Calculations on a neutral Bi atom on Si's site in clean Si(001)-2×1, strained by −1.5% in its plane (2.29 nm² cell) with r²SCAN+rVV10 (remark: the reference's carrier lies at the surface, so it depends on that one's depth) yield a mean bond length ⟨d(Bi–host)⟩ for Bi at a site in the 6th atomic layer of 2.61 Å and an average Bi–host bond length, ninth atomic layer of 2.60 Å.